Simulation summary

Formula; System; Method; Remark; Result
α-cristobalite SiO2(101) with 4.9 single silanols per nm²; "surface O atom (bonded to Si, and to Si of the adsorbate; 0.3 Å below the adsorbate-free surface's top heavy atom) beside the adsorbed product of the step O-Si(nPr)Cl2* + H → O-Si(nPr)Cl* + HCl (earlier: Si(nPr)Cl3 binds at O-H and loses Cl as HCl), coverage 0.61 per nm²"; r2SCAN ΔSCF on r2SCAN+rVV10 geometries; "its lab check passed, but had no case like this; the product may have lower forms"; "O 1s core-electron binding energy (CEBE) from the adsorbate-free substrate's vacuum level on a scale anchored to one measured line 537.84 eV; XPS chemical shift of O 1s from the substrate component -0.14 eV; O 1s CLS in the initial-state approximation, relative to the substrate peak 0.17 eV; core-hole screening contribution to the O 1s BE shift relative to the substrate signal -0.31 eV"
a-La2O3-coated a-HfO2; mean line of the regular O atoms inside the amorphous La2O3 in a stack; r2SCAN ΔSCF on HSE06 geometries; one small model of the interface; XPS binding energy of O 1s from the valence-band edge of amorphous La2O3, with single-line calibration to experiment 527.40 eV
Al2O3 on As-terminated GaAs(001); mean line of the regular O atoms inside the amorphous Al2O3 in a stack; r2SCAN ΔSCF on HSE06 geometries; one small model of the interface; O 1s binding energy relative to the GaAs VBM, calibrated to one measured peak 532.41 eV
amine-functionalized monoclinic HfO2(001) bearing 3.8 bridging NH2 and 3.8 bridging OH groups per square nanometer; "surface O atom (bonded to 4 Hf; 2.9 Å below the surface's top heavy atom; one of 8 alike)"; PBEsol ΔSCF on r2SCAN+rVV10 geometries; "its lab check passed, but had no case like this; the surface is metastable, as it has a lower form"; "EB(O 1s) (E_vac = 0, calibrated to one experimental line) 535.16 eV; XPS chemical shift of O 1s from the substrate component 0.34 eV"
bare Ru(0001); "O atom (in O2Ru; bonded to Ru) of reacted RuO4 (split into O2Ru (on Ru) and 2 × O (on Ru)), coverage 0.99 per nm²"; RPBE ΔSCF on r2SCAN+rVV10 geometries; "its lab check passed, but had no case like this; other products may be lower"; EB(O 1s) (EF = 0, calibrated to one experimental line) 529.35 eV
pristine monoclinic ZrO2(-111); "surface O atom (bonded to 3 Zr, and to Hf of the adsorbate; 0.4 Å below the adsorbate-free surface's top heavy atom) beside intact adsorbed Hf(NEtMe)4, surface concentration Γ = 0.75 nm⁻²"; PBEsol ΔSCF on r2SCAN+rVV10 geometries; its lab check passed, but had no case like this; "O 1s core-electron binding energy (CEBE) from the adsorbate-free substrate's vacuum level on a scale anchored to one measured line 535.12 eV; XPS chemical shift of O 1s from the substrate component -0.22 eV"
bare Si(100), with buckled dimers (p(2×2)); "O atom (in C4H10AlO; bonded to C and Al, and to Si of the surface) of reacted AlMe2(OiPr) (split into C4H10AlO (on Si) and CH3 (on Si)), coverage 0.85 per nm²"; PBEsol ΔSCF on r2SCAN+rVV10 geometries; "its lab check passed, but had no case like this; other products may be lower"; O 1s core-electron binding energy (CEBE) from the adsorbate-free substrate's vacuum level on a scale anchored to one measured line 538.15 eV
Ir(111)-(2×2) with 0.25 ML of O in fcc sites; "surface O atom (bonded to 2 Ir, and to B of the adsorbate; 0.3 Å above the adsorbate-free surface's top heavy atom) beside intact adsorbed BF3, surface concentration Γ = 0.98 nm⁻²"; r2SCAN ΔSCF on r2SCAN+rVV10 geometries; "its lab check passed, but had no case like this; a bond of the surface opens"; EB(O 1s) (EF = 0, calibrated to one experimental line) 529.89 eV
TiN(111), with a full layer of O in the places of the next N, and H on one O in three; "O atom (bonded to C and Hf; accepting an H bond from O; one of 4 alike) of intact adsorbed Hf(OMe)4, coverage 1.08 per nm²"; r2SCAN ΔSCF on r2SCAN+rVV10 geometries; "its lab check passed, but had no case like this; an idealized termination; the hole is probably overscreened in this small cell"; EB(O 1s) (EF = 0, calibrated to one experimental line) 532.74 eV
uncovered (111) face of rhodium; "O atom (bonded to Ru, and to 2 Rh of the surface; one of 2 alike) of intact adsorbed RuO4, surface concentration Γ = 1.01 nm⁻²"; RPBE ΔSCF on r2SCAN+rVV10 geometries; "its lab check passed, but had no case like this; partly dissociated, with a bond stretched by over 18%; at best metastable, as a reacted form is lower"; EB(O 1s) (EF = 0, calibrated to one experimental line) 529.70 eV
hydroxylated α-Al2O3(0001) termination with 15.3 μ-OH/nm²; "O atom (in C2H6AlO3; bonded to 2 O) of the adsorbed product of the step O-AlMe2* + O3 → O-AlMe(OOOMe)* (earlier: AlMe3 monomer binds at O-H and loses Me as CH4), surface concentration Γ = 0.73 nm⁻²"; HSE06 ΔSCF on r2SCAN+rVV10 geometries; "its lab check passed, but had no case like this; the product may have lower forms; less sure, as electrons probably drifted into a level that the hole pulls down"; "O 1s core-electron binding energy (CEBE) from the adsorbate-free substrate's vacuum level on a scale anchored to one measured line 538.61 eV; XPS chemical shift of O 1s from the substrate component 4.45 eV"
hydroxylated (111) surface of MgO with a bridging OH coverage of 13.1 nm⁻²; "surface O atom (bonded to H and 3 Mg, and to Mg of the adsorbate; 0.1 Å above the adsorbate-free surface's top heavy atom; one of 2 alike) beside the adsorbed product of the step O-H* + MgCp2 → O-Mg(C5H5)* + CpH, surface concentration Γ = 1.09 nm⁻²"; HSE06 ΔSCF on r2SCAN+rVV10 geometries; "its lab check passed, but had no case like this; the product may have lower forms"; "O 1s core-electron binding energy (CEBE) from the adsorbate-free substrate's vacuum level on a scale anchored to one measured line 534.53 eV; XPS chemical shift of O 1s from the substrate component 2.44 eV"
uncovered (0001) face of cobalt; "O atom (bonded to H and C; donating an H bond to O) of intact adsorbed acetylacetone (enol), surface concentration Γ = 1.19 nm⁻²"; RPBE ΔSCF on r2SCAN+rVV10 geometries; its lab check passed, but had no case like this; EB(O 1s) (EF = 0, calibrated to one experimental line) 532.26 eV
SiO2 on Si(001); mean line of the regular O atoms inside the amorphous SiO2 in a stack; r2SCAN ΔSCF on HSE06 geometries; one small model of the interface; depth of the O 1s core level below the Si valence band maximum, calibrated using one measured XPS peak 532.63 eV
uncovered (110) face of molybdenum; "O atom (in CO; bonded to C, and to 2 Mo of the surface; one of 2 alike) of the adsorbed product of the step Co(C5H5)(CO)* → Co(C5H5)* + CO* (earlier: CoCp(CO)2 dissociates at its bond to CO), surface concentration Γ = 0.89 nm⁻²"; PBEsol ΔSCF on r2SCAN+rVV10 geometries; "its lab check passed, but had no case like this; the product may have lower forms"; EB(O 1s) (EF = 0, calibrated to one experimental line) 531.79 eV
Mo(110)/a-Al2O3/Mo(110) MIM structure with 6.2 added oxygen atoms per nm²; "O atom (bonded to 1 Al at 1.87 Å and 3 Mo at 2.06 to 2.29 Å; 2.9 Å from the defect's centre; 1.4 Å outside the electrode's outer plane) at interstitial H (1.1 Å outside the electrode's outer plane) in a stack"; r2SCAN ΔSCF; "atoms' shifts narrowly missed their lab check; one small model of the interface; the stack has a lower, rebuilt form; the oxide's binding energies are probably too high"; EB(O 1s) relative to EF, calibrated to one measured peak 530.78 eV
hydroxyl-covered wurtzite-type ZnO(0001) bearing 5.6 bridge-bonded OH groups per square nanometer; "surface O atom (bonded to H and Zn, and to Zn of the adsorbate; 0.6 Å above the adsorbate-free surface's top heavy atom) beside the adsorbed product of the step O-ZnEt* + O3 → O-Zn(OOOEt)* (earlier: ZnEt2 binds at O-H and loses Et as C2H6), surface concentration Γ = 0.92 nm⁻²"; r2SCAN ΔSCF on r2SCAN+rVV10 geometries; "its lab check passed, but had no case like this; the slab has an unscreened polarization field; the slab's own field lowers the top's lines by roughly 0.2 eV against the substrate's; the product may have lower forms"; "O 1s core-electron binding energy (CEBE) from the adsorbate-free substrate's vacuum level on a scale anchored to one measured line 534.95 eV; XPS chemical shift of O 1s from the substrate component 1.67 eV; O 1s CLS in the initial-state approximation, relative to the substrate peak 0.50 eV"